Computed values

With DFT (LDA), we obtain for a two-dimensional (2D) nanosheet of ClScTe (uniaxial strain εxx = -1%, x ∥ shortest lattice vector) an electron affinity χ of 5.09 eV.

With PET-OMat-S (machine-learned potential), we obtain for InN5Sc4 [R-3m, No. 166] a volume per atom of 11.8 Å3/atom.

With DFT-PBEsol, we obtain for ZnGePSb [I212121] (on the lattice of ZnSnPSb) a calculated energy gap of 0.00 eV.

Calculations on C3Hf4N [R-3m, No. 166] (biaxial ε∥ = -1.2%, (11-20) plane) with PET-OMat-S (machine-learned potential) yield a volume per atom of 12.1 Å3/atom.